Simulation summary

LDA (VASP, on a learned potential's structure) run on (202̄3) grain boundary in Ru with interstitial O at sites 1 and 3 and substitutional O at the loose site finished: GB segregation energy E_seg per defect = -1.80 eV, γGB = -0.921 J m-2
PET-MAD (a learned potential) run on (112̄1) Ru GB with C solute in interstitial void 1 finished: GB segregation energy E_seg per defect = -0.276 eV, excess volume per unit grain boundary area = 0.305 angstrom
r2SCAN (our DFT code, relaxing) run on Σ3(111) grain boundary in Cu with C in hole 3 and its roomy atom taken out and its tight atom taken out finished: GB segregation energy E_seg per defect = -0.536 eV, γGB = 2.12 J m-2, excess volume per unit grain boundary area = 0.929 angstrom, RA product = 0.8497 fΩ m²
DFT-r2SCAN run on a Σ3 twist (110) grain boundary in Cu with S in hole 1 finished: GB segregation energy E_seg per defect = -0.709 eV, γGB = 0.403 J m-2, excess volume per unit grain boundary area = 0.841 angstrom, RA product = 0.5366 fΩ m²
PET-MAD (a learned potential) run on Si-doped Rh Σ13(134) GB (interstitial site 1) finished: GB segregation energy E_seg per defect = -1.29 eV, excess volume per unit grain boundary area = 0.535 angstrom
PET-MAD (a learned potential) run on a Σ3(111) grain boundary in Cu with its roomy atom taken out finished: GB segregation energy E_seg per defect = -1.19 eV, excess volume per unit grain boundary area = -0.000267 angstrom
r2SCAN (our DFT code, on a learned potential's structure, mesh ang: 32) run on Σ19(116) W grain boundary with B at interstitial sites 1 and 2 finished: GB segregation energy E_seg per defect = -3.43 eV, γGB = -0.766 J m-2
PET-MAD (a learned potential) run on Σ27(115) grain boundary in Rh with Cl in hole 1 and O in hole 3 and Si for its tight atom finished: GB segregation energy E_seg per defect = -1.29 eV, γGB = -2.04 J m-2, excess volume per unit grain boundary area = 1.91 angstrom